* W7Mo5 (space group C2/m), (100) surface, 13.3 Å film: EAM (force field) surface energy γ 2.34 J/m²
* Pt-Al compound Pt$_3$Al (space group No. 127), Rh$_\text{Pt}$ center (site 3 of 3), site fraction 1/24: DFT-r2SCAN a-axis length 5.469 angstrom, c-axis length 7.862 angstrom, ⟨d⟩ from the doped site to its 12 NNs 2.715 angstrom, relative change in volume per atom -0.315 %